monoclinic hafnium oxide, nearest-neighbor Al_Hf–Lu_Hf pair, charge -1, spin 1/2, about C1 symmetry, nucleus: O with 1 Al at 1.89 Å, 1 Hf at 2.14 Å and 1 Lu at 2.57 Å, with the most spin
functional: r²SCAN on HSE06 geometries
remark: this charge is never the stable one
¹⁷O quadrupolar coupling constant C_Q: -8.83 MHz
spin density integrated over the atom's Voronoi cell: 0.528 electrons

monoclinic zirconia (P21/c), nearest-neighbor Al_Zr–v_O pair, charge 0, spin 1/2, on the O site with 3 Zr at a mean 2.09 Å, about C1 symmetry, nucleus: O with 4 Zr at 2.16 to 2.28 Å, 2.23 Å from the atom with the most spin
functional: r²SCAN on HSE06 geometries
¹⁷O quadrupolar coupling constant C_Q: -0.54 MHz
spin density integrated over the atom's Voronoi cell: 0.011 electrons

α-Al2O3 (R-3c), Ca on Al's site next to interstitial H, charge +2, spin 1, about C1 symmetry, nucleus: O with 3 Al at 1.86 to 1.94 Å and 1 Ca at 2.15 Å, 2.15 Å from the atom with the most spin
functional: r²SCAN on HSE06 geometries
¹⁷O quadrupolar coupling constant C_Q: -5.49 MHz
spin density integrated over the atom's Voronoi cell: 0.376 electrons

beta-gallium oxide (C2/m), Sr_Ga, charge +1, spin 1, on the Ga site with 6 O at a mean 2.00 Å, about Cs symmetry, nucleus: O with 2 Ga at 1.89 to 2.07 Å and 1 Sr at 2.39 Å, with the most spin, mean of 2 alike
functional: r²SCAN on HSE06 geometries
remark: a lower, rearranged state exists
¹⁷O quadrupolar coupling constant C_Q: -8.43 MHz
spin density integrated over the atom's Voronoi cell: 0.566 electrons

HZO (Pc), nearest-neighbor Sr_Hf–v_O pair, polar orthorhombic phase, Hf and Zr in alternate (001) planes, charge +1, spin 1/2, on the O site with 2 Hf and 1 Zr at a mean 2.11 Å, about C1 symmetry, nucleus: O with 1 Hf at 2.11 Å, 2 Zr at 2.17 to 2.18 Å and 1 Sr at 2.72 Å, 2.67 Å from the atom with the most spin
functional: DD-PBE0 on HSE06 geometries
remark: this charge is never the stable one; the sign means little, as η is near 1
¹⁷O quadrupolar coupling constant C_Q: -1.64 MHz

zinc oxide, nearest-neighbor Cu_Zn–In_Zn pair, charge +1, spin 1/2, about C1 symmetry, nucleus: O with 2 Zn at 1.99 Å, 1 In at 2.03 Å and 1 Cu at 2.14 Å, 2.14 Å from the atom with the most spin
functional: r²SCAN on HSE06 geometries
¹⁷O quadrupolar coupling constant C_Q: -2.03 MHz
spin density integrated over the atom's Voronoi cell: 0.006 electrons

zircon (ZrSiO4), nearest-neighbor F_O–H_i pair, charge -1, spin 1/2, about C1 symmetry, nucleus: O with 1 Si at 1.61 Å and 2 Zr at 2.20 to 2.23 Å, 2.23 Å from the atom with the most spin
functional: r²SCAN on HSE06 geometries
remark: the sign means little, as η is near 1
¹⁷O quadrupolar coupling constant C_Q: -2.47 MHz

alpha-quartz silica, nearest-neighbor N_O–Zr_Si pair, charge +2, spin 1/2, about C1 symmetry, nucleus: O with 2 Si at 1.58 to 1.61 Å, 3.45 Å from the atom with the most spin
functional: r²SCAN on HSE06 geometries
¹⁷O quadrupolar coupling constant C_Q: -4.93 MHz
spin density integrated over the atom's Voronoi cell: 0.015 electrons

rutile GeO2 (P42/mnm), Si on Ge's site next to a vacancy of O, charge +1, spin 1/2, about C2v symmetry, nucleus: O with 3 Ge at 1.88 to 1.90 Å, 1.9 Å from the atom with the most spin, mean of 4 alike
functional: r²SCAN on HSE06 geometries
remark: this charge is never the stable one
¹⁷O quadrupolar coupling constant C_Q: 7.85 MHz
spin density integrated over the atom's Voronoi cell: 0.040 electrons

rutile TiO2 (P42/mnm), W on Ti's site, charge 0, spin 1, about Cs symmetry, nucleus: O with 3 Ti at 1.88 to 2.03 Å, 2.03 Å from the atom with the most spin
functional: r²SCAN on HSE06 geometries
¹⁷O quadrupolar coupling constant C_Q: 1.20 MHz
spin density integrated over the atom's Voronoi cell: 0.010 electrons

HfSiO4 (I41/amd), Si on Hf's site next to Si on Hf's site, charge +1, spin 1/2, about C1 symmetry, nucleus: O with 1 Si at 1.63 Å and 2 Hf at 2.12 to 2.28 Å, 2.8 Å from the atom with the most spin
functional: r²SCAN on HSE06 geometries
¹⁷O quadrupolar coupling constant C_Q: 2.60 MHz
spin density integrated over the atom's Voronoi cell: 0.029 electrons

cubic Y2O3 (Ia-3), Ge on Y's site next to interstitial O, charge 0, spin 1/2, on the Y site with 6 O at a mean 2.28 Å, about C1 symmetry, nucleus: O with 1 Ge at 1.75 Å and 3 Y at 2.43 to 3.03 Å, 2.19 Å from the atom with the most spin
functional: r²SCAN on HSE06 geometries
remark: this charge is never the stable one
¹⁷O quadrupolar coupling constant C_Q: -6.55 MHz
spin density integrated over the atom's Voronoi cell: 0.153 electrons

MgO (Fm-3m), Fe on Mg's site, charge -1, spin 3/2, about D2h symmetry, nucleus: O with 5 Mg at 2.01 to 2.09 Å and 1 Fe at 2.22 Å, 2.22 Å from the atom with the most spin, mean of 2 alike
functional: r²SCAN on HSE06 geometries
¹⁷O quadrupolar coupling constant C_Q: 0.45 MHz
spin density integrated over the atom's Voronoi cell: 0.032 electrons